First-principles data

When Sn2VMo2Te10 [P-3m1] is calculated with DFT-HSE06, the computed band gap is 0.00 eV.
When trigonal Au2TiF6 [P-31m, trigonal] is calculated with PBEsol+U, the mean electron effective mass is 0.76 m_e.
We ran DFT-HSE06 on tetragonal TiTa4Mn5 [P4/mmm, tetragonal] and found that its density of states within about 0.2 eV of the Fermi level is 0.195 states/eV per atom, its shear modulus (Hill average) is 137.5 GPa, its Young's modulus (Hill average) is 346.6 GPa, its elastic constant C11 is 502.3 GPa, its elastic constant C12 is 114.3 GPa and its elastic constant C13 is 111.0 GPa.
We ran PET-OMAD-S (machine-learned potential) on orthorhombic Ba3Sr3Zn2CdGe3 [Imm2, orthorhombic] and found that its volume is 30.1 Å³/atom.